w-aluminium nitride, Zn_Al-V_Al associate, charge 0, spin 1, about Cs symmetry, nucleus: Al with 4 N at 1.87 to 1.88 Å, 5.11 Å from the atom with the most spin, mean of 2 alike by PBEsol on HSE06 geometries (remark: the ground state is unsure; may be spin-contaminated) → ²⁷Al quadrupolar coupling constant 2.67 MHz, N↑ − N↓ in the atom's Voronoi cell 0.002 electrons